Simulation summary

CdAl₄Sb₄Se (space group R3m, no. 160) | SevenNet-0 (machine-learned potential) | lowest zone-center optical phonon frequency (negative if imaginary): 28.68 1/cm
LaCu₅ (space group F4̄3m, no. 216) | PET-OMAD-S (machine-learned potential) | lowest zone-center optical phonon frequency (negative if imaginary): 85.77 1/cm
Zr₂MnIr₂NiAl₂ (space group P4̄m2, no. 115) | GGA-PBEsol | lattice parameter a: 4.364 angstrom | length of lattice vector c: 6.193 angstrom | density: 10.34 g/cc | average distance from each atom to its closest neighbor: 2.668 angstrom
Sr₂AuGa (space group R3m, no. 160) | r²SCAN | formation enthalpy: -0.6 eV/atom
Ca₂ScAgS₄ (space group P2/m, no. 10), +1.2% uniaxial strain along [100] | GLLB-SC | hole effective mass (harmonic mean over directions): 0.674 m_e
Cs₂Cu₂HfTe₄ (space group C222, no. 21) | MACE-MPA-0 (machine-learned potential) | lowest zone-center optical phonon frequency (negative if imaginary): -34.98 1/cm
RbSeO₂F (space group P2₁/m, no. 11), +0.8% biaxial strain in the (001) plane | HSE03 | calculated E_g: 4.9 eV
Hf₃Zr₃GaBi₂ (space group P6̄2m, no. 189) | MACE-MPA-0 (machine-learned potential) | formation enthalpy: -0.4 eV/atom